Computed values

- Ti2PTe (space group R3m): DFT (r2SCAN) bulk elastic modulus 108 GPa
- Ni2Pt3 (space group P-1): DFT (r2SCAN) bulk elastic modulus 226 GPa
- HfSe3 (space group P21/m): r²SCAN+rVV10 bulk elastic modulus 39 GPa
- Ag2CdSnTe3S (space group Cm): r²SCAN+rVV10 bulk elastic modulus 46 GPa